DFT results

With r2SCAN+rVV10, we obtain for a surface Si atom (bonded to 3 N, and to P of the adsorbate; 0.3 Å below the adsorbate-free surface's top heavy atom) beside intact adsorbed PH3 on bare (0001) β-Si3N4 (surface concentration Γ = 0.67 nm⁻²) (remark: the surface is metastable, as it has a lower form; at best metastable, as a reacted form is lower) a shortest Si–N bond of 1.62 angstrom, a distance from Si to its farthest bonded N neighbor of 1.81 angstrom and an interatomic distance of the Si-P bond (substrate to adsorbate) of 2.33 angstrom.